DFT results

crystal & space group & functional & result \\
\hline
Al$_{2}$GaTi$_{2}$ & P4/m, no. 83 & DFT (r2SCAN) & plasma energy ħω_p 3.20 eV; rms electron group velocity at E$_{F}$ 3.32 ×10⁵ m/s; resistivity–mean free path product (ρλ) 16.9 ×10⁻¹⁶ Ω m²; min. plasma freq. 2.85 eV; highest plasma frequency ω$_{p}$ in any direction 3.37 eV; product of resistivity and electron mean free path along the most favourable axis 16.2 ×10⁻¹⁶ Ω m² \\
AlPd$_{4}$Si$_{3}$Y$_{2}$ & P-4m2, no. 115 & DFT (r2SCAN) & plasma energy ħω_p 4.83 eV; rms electron group velocity at E$_{F}$ 5.67 ×10⁵ m/s; resistivity–mean free path product (ρλ) 12.7 ×10⁻¹⁶ Ω m²; min. plasma freq. 3.75 eV; highest plasma frequency ω$_{p}$ in any direction 5.29 eV; product of resistivity and electron mean free path along the most favourable axis 10.6 ×10⁻¹⁶ Ω m² \\
IrY & Pnma, no. 62 & DFT (r2SCAN) & plasma energy ħω_p 1.92 eV; rms electron group velocity at E$_{F}$ 3.69 ×10⁵ m/s; resistivity–mean free path product (ρλ) 51.9 ×10⁻¹⁶ Ω m²; min. plasma freq. 1.20 eV; highest plasma frequency ω$_{p}$ in any direction 2.53 eV; product of resistivity and electron mean free path along the most favourable axis 29.2 ×10⁻¹⁶ Ω m² \\
Al$_{4}$LaPd$_{6}$ & P-6m2, no. 187 & DFT (r2SCAN) & plasma energy ħω_p 4.05 eV; rms electron group velocity at E$_{F}$ 4.59 ×10⁵ m/s; resistivity–mean free path product (ρλ) 15.0 ×10⁻¹⁶ Ω m²; min. plasma freq. 3.76 eV; highest plasma frequency ω$_{p}$ in any direction 4.57 eV; product of resistivity and electron mean free path along the most favourable axis 11.5 ×10⁻¹⁶ Ω m² \\
Ca2ZnSi & P21/m & DFT (r2SCAN) & plasma energy ħω_p 0.91 eV; rms electron group velocity at E$_{F}$ 2.47 ×10⁵ m/s; resistivity–mean free path product (ρλ) 178 ×10⁻¹⁶ Ω m²; min. plasma freq. 0.54 eV; highest plasma frequency ω$_{p}$ in any direction 1.16 eV; product of resistivity and electron mean free path along the most favourable axis 135 ×10⁻¹⁶ Ω m² \\
GePtZr$_{2}$ & P2$_{1}$/m, no. 11 & DFT (r2SCAN) & plasma energy ħω_p 3.62 eV; rms electron group velocity at E$_{F}$ 3.86 ×10⁵ m/s; resistivity–mean free path product (ρλ) 15.5 ×10⁻¹⁶ Ω m²; min. plasma freq. 2.88 eV; highest plasma frequency ω$_{p}$ in any direction 4.11 eV; product of resistivity and electron mean free path along the most favourable axis 12.2 ×10⁻¹⁶ Ω m² \\
Ga$_{2}$IrRh & Fm-3m, no. 225 & DFT (r2SCAN) & plasma energy ħω_p 5.26 eV; rms electron group velocity at E$_{F}$ 5.94 ×10⁵ m/s; resistivity–mean free path product (ρλ) 14.4 ×10⁻¹⁶ Ω m² \\
Ir$_{6}$Sc$_{5}$Zr & Immm, no. 71 & DFT (r2SCAN) & plasma energy ħω_p 5.01 eV; rms electron group velocity at E$_{F}$ 5.67 ×10⁵ m/s; resistivity–mean free path product (ρλ) 12.3 ×10⁻¹⁶ Ω m²; min. plasma freq. 2.87 eV; highest plasma frequency ω$_{p}$ in any direction 5.85 eV; product of resistivity and electron mean free path along the most favourable axis 9.03 ×10⁻¹⁶ Ω m² \\
Ba$_{2}$Ga$_{3}$Ge$_{5}$ & P-4m2, no. 115 & DFT (r2SCAN) & plasma energy ħω_p 5.52 eV; rms electron group velocity at E$_{F}$ 10.0 ×10⁵ m/s; resistivity–mean free path product (ρλ) 17.3 ×10⁻¹⁶ Ω m²; min. plasma freq. 1.13 eV; highest plasma frequency ω$_{p}$ in any direction 6.71 eV; product of resistivity and electron mean free path along the most favourable axis 11.8 ×10⁻¹⁶ Ω m² \\
GaPZr$_{4}$ & P4/mcc, no. 124 & DFT (r2SCAN) & plasma energy ħω_p 2.94 eV; rms electron group velocity at E$_{F}$ 3.43 ×10⁵ m/s; resistivity–mean free path product (ρλ) 22.0 ×10⁻¹⁶ Ω m²; min. plasma freq. 2.66 eV; highest plasma frequency ω$_{p}$ in any direction 3.44 eV; product of resistivity and electron mean free path along the most favourable axis 19.0 ×10⁻¹⁶ Ω m² \\
Ir$_{9}$ZnZr$_{2}$ & P4/mmm, no. 123 & DFT (r2SCAN) & plasma energy ħω_p 4.66 eV; rms electron group velocity at E$_{F}$ 3.84 ×10⁵ m/s; resistivity–mean free path product (ρλ) 10.2 ×10⁻¹⁶ Ω m²; min. plasma freq. 3.54 eV; highest plasma frequency ω$_{p}$ in any direction 5.12 eV; product of resistivity and electron mean free path along the most favourable axis 8.31 ×10⁻¹⁶ Ω m² \\
Rh$_{5}$Sr$_{2}$Zn$_{12}$ & R-3m, no. 166 & DFT (r2SCAN) & plasma energy ħω_p 2.55 eV; rms electron group velocity at E$_{F}$ 2.45 ×10⁵ m/s; resistivity–mean free path product (ρλ) 20.5 ×10⁻¹⁶ Ω m²; min. plasma freq. 2.46 eV; highest plasma frequency ω$_{p}$ in any direction 2.74 eV; product of resistivity and electron mean free path along the most favourable axis 17.5 ×10⁻¹⁶ Ω m² \\
C$_{2}$CrGa$_{2}$Mn$_{3}$ & P3m1, no. 156 & DFT (r2SCAN) & plasma energy ħω_p 1.76 eV; rms electron group velocity at E$_{F}$ 2.18 ×10⁵ m/s; resistivity–mean free path product (ρλ) 44.0 ×10⁻¹⁶ Ω m²; min. plasma freq. 0.84 eV; highest plasma frequency ω$_{p}$ in any direction 2.07 eV; product of resistivity and electron mean free path along the most favourable axis 32.1 ×10⁻¹⁶ Ω m² \\
Ag$_{2}$IrLa$_{8}$ & C2/m, no. 12 & DFT (r2SCAN) & plasma energy ħω_p 2.30 eV; rms electron group velocity at E$_{F}$ 2.53 ×10⁵ m/s; resistivity–mean free path product (ρλ) 25.6 ×10⁻¹⁶ Ω m²; min. plasma freq. 2.00 eV; highest plasma frequency ω$_{p}$ in any direction 2.54 eV; product of resistivity and electron mean free path along the most favourable axis 22.0 ×10⁻¹⁶ Ω m² \\
Cu$_{4}$Ge$_{3}$La$_{2}$Sn & P-4m2, no. 115 & DFT (r2SCAN) & plasma energy ħω_p 4.38 eV; rms electron group velocity at E$_{F}$ 6.20 ×10⁵ m/s; resistivity–mean free path product (ρλ) 16.9 ×10⁻¹⁶ Ω m²; min. plasma freq. 3.48 eV; highest plasma frequency ω$_{p}$ in any direction 4.76 eV; product of resistivity and electron mean free path along the most favourable axis 14.3 ×10⁻¹⁶ Ω m² \\
ordered W$_{5}$Ge$_{0.5}$Si$_{2.5}$ & I422, no. 97 & DFT (r2SCAN) & plasma energy ħω_p 3.43 eV; rms electron group velocity at E$_{F}$ 3.79 ×10⁵ m/s; resistivity–mean free path product (ρλ) 16.9 ×10⁻¹⁶ Ω m²; min. plasma freq. 3.29 eV; highest plasma frequency ω$_{p}$ in any direction 3.50 eV; product of resistivity and electron mean free path along the most favourable axis 16.3 ×10⁻¹⁶ Ω m² \\